Computed values

[PBE+D3(BJ)] BiSbTe₃ in P2/m, no. 10: a = 7.502 Å, unit-cell edge length b = 4.320 Å, c-axis lattice parameter = 10.46 Å, ρ = 7.189 g/cm3, average nearest-neighbor distance = 3.048 Å, conventional-cell β = 103.4 deg
[PBE] Ti₃NiO₆ in R3, no. 146: a = 5.052 Å, c-axis lattice parameter = 14.17 Å
[PBE] ordered In₀.₅Al₀.₅N in I4̄2d, no. 122: a = 4.745 Å, c-axis lattice parameter = 9.276 Å, ρ = 5.401 g/cm3, average nearest-neighbor distance = 1.980 Å, smallest interatomic separation = 1.912 Å
[PBEsol] Sr₂LaRuO₆ in R3̄, no. 148 (remark: not the ground state): a = 5.996 Å, c-axis lattice parameter = 13.97 Å
[PBE] C15 LuFe2 in Fd-3m: a = 7.147 Å; vs measured: a = 7.215 Å (MgCu2 type)
[LDA] NaTaS3 in Pm-3m: a = 4.747 Å, ρ = 4.658 g/cm3, average nearest-neighbor distance = 2.570 Å, mean interatomic distance between sulfur and its 2 nearest neighbouring atoms = 2.374 Å
[PBEsol] C11b Cr₂Al in I4/mmm, no. 139: a = 2.921 Å, c-axis lattice parameter = 8.574 Å, ρ = 5.945 g/cm3, average nearest-neighbor distance = 2.434 Å, smallest interatomic separation = 2.349 Å; vs measured: a = 3.005, c = 8.648 Å (C11b), density = 5.633 g/cm³ (X-ray)
[PBE] TaNbCN in R3m, no. 160, Ti-on-Nb substitution, 1 in 7: a = 3.146 Å, c-axis lattice parameter = 15.46 Å, mean dopant–neighbour distance over the 6 closest atoms = 2.214 Å, ΔV/V (per-atom volumes) = -0.813 %
[PBEsol] ordered Zr₀.₂₅Ti₀.₇₅Si in Pm, no. 6: a = 5.055 Å, unit-cell edge length b = 3.660 Å, c-axis lattice parameter = 6.595 Å
[r2SCAN] TiZrCN in R3m, no. 160, Hf-on-Zr substitution, 1 in 7: a = 3.166 Å, c-axis lattice parameter = 15.48 Å, mean dopant–neighbour distance over the 6 closest atoms = 2.258 Å, ΔV/V (per-atom volumes) = -0.343 %
[PBEsol] CoCu₂ in P3̄m1, no. 164: a = 2.482 Å, c-axis lattice parameter = 6.224 Å, ρ = 9.301 g/cm3, average nearest-neighbor distance = 2.482 Å, smallest interatomic separation = 2.482 Å
[PBEsol] Y₂CO in R3̄m, no. 166: a = 3.489 Å, c-axis lattice parameter = 16.95 Å
[PBEsol] TiNbN₂ in P6̄m2, no. 187: a = 2.906 Å, c-axis lattice parameter = 5.519 Å, ρ = 6.942 g/cm3, average nearest-neighbor distance = 2.164 Å, smallest interatomic separation = 2.156 Å
[PBE] AlNbO₄ in Cmmm, no. 65, under +2% of biaxial strain in the (001) plane ({001} on the underlying tetragonal axes): a = 6.561 Å, unit-cell edge length b = 6.717 Å, c-axis lattice parameter = 2.967 Å
[PBEsol] CdZn₅Se₃Te₃ in P3m1, no. 156, Bi-on-Se substitution (site 1 of 3), 1 in 9: a = 4.174 Å, c-axis lattice parameter = 20.95 Å, mean dopant–neighbour distance over the 4 closest atoms = 2.639 Å, ΔV/V (per-atom volumes) = 1.263 %
[PBEsol] ZrMoN2 in P-6m2: a = 2.940 Å, c-axis lattice parameter = 5.824 Å, ρ = 8.197 g/cm3, average nearest-neighbor distance = 2.192 Å, smallest interatomic separation = 2.145 Å